{"compound": "GdAlB4", "space_group": "Cmmm", "method": "PBE+U", "formation energy [eV/atom]": -0.45}
{"compound": "Al2CuCo", "space_group": "P4/mmm, #123", "method": "DFT-PBEsol", "formation energy [eV/atom]": -0.43}
{"compound": "AlAgTi2", "space_group": "P4/mmm, #123", "method": "PET-OMat-S (machine-learned potential)", "formation energy [eV/atom]": -0.19}
{"compound": "ordered Ga0.5Al0.5N", "space_group": "Pmn21, #31", "method": "MACE-MPA-0+D3(BJ) (machine-learned potential)", "formation energy [eV/atom]": -1.09}
{"compound": "PbSi3CGe3", "space_group": "Pmm2, #25", "method": "DFT-r2SCAN", "remark": "doubtful: it includes the strain energy of another functional's geometry", "formation energy [eV/atom]": 0.28}
{"compound": "AlGaIn4P6", "space_group": "Cm, #8", "method": "PET-MAD-S 1.6 (machine-learned potential)", "formation energy [eV/atom]": -0.44}
{"compound": "Sr2ZrCAs4", "space_group": "C2/m", "method": "DFT-PBE", "formation energy [eV/atom]": -0.10}
{"compound": "NiW2P3", "space_group": "C2/m, #12", "method": "DFT-PBE", "formation energy [eV/atom]": -0.42}
{"compound": "ordered Mg0.5Zn0.5O", "space_group": "Pmc21, #26", "method": "r²SCAN+rVV10", "remark": "doubtful: it includes the strain energy of another functional's geometry", "formation energy [eV/atom]": -2.33}
{"compound": "In2Zn3Te6", "space_group": "P3m1, #156", "method": "PBEsol+D4", "formation energy [eV/atom]": -0.25}
{"compound": "Cu4HfS4", "space_group": "I-42m", "method": "PET-OMAD-S (machine-learned potential)", "formation energy [eV/atom]": -0.63}
{"compound": "AgCsP2S6", "space_group": "Imm2, #44", "method": "DFT-PBEsol", "formation energy [eV/atom]": -0.39}